Task: estimate the r²SCAN result for P on N's site in beta-Si3N4 in P63/m (charge +2, on the N site with 3 Si at 1.73 Å).
Answer: Bader atomic charge at a single N site (distance to defect centre: 1.8 Å) -2.15 e, avg. Bader charge (3 Si sites, 2.2 Å from defect center) 2.98 e, avg. Bader charge (3 N sites, 2.8 Å from defect center) -2.30 e, avg. Bader charge (3 Si sites, 3.0 Å from defect center) 3.06 e, avg. Bader charge (3 N sites, 3.0 Å from defect center) -2.31 e and avg. Bader charge (3 N sites, 3.2 Å from defect center) -2.30 e